Calculated properties

| Formula | System | Theory | Remark | Transition level above valence band of amorphous InGaZnO4 (+1/0) [eV] |
|---|---|---|---|---|
| V_O with 2 added H near the a-SiO<sub>2</sub>/a-InGaZnO<sub>4</sub> interface | 1.6 Å deep in a-SiO<sub>2</sub>, measured from interface 1 | TASK | one site in one model; one charge is only metastable; includes a wider rearrangement of the stack; the same calculation in HSE06 missed its lab check | -0.58 |